Calculated properties

PBEsol ΔSCF on r2SCAN geometries gives Ga on Ge's site next to Sb on Ge's site in rutile GeO2 [P42/mnm] (charge 0, atom: Sb with 6 O at 1.93 to 1.97 Å, part of the defect) (remark: such values missed their lab check, which had only other elements) a ΔEB(Sb 3d) relative to Sb_Ge (q = +1) of -0.45 eV.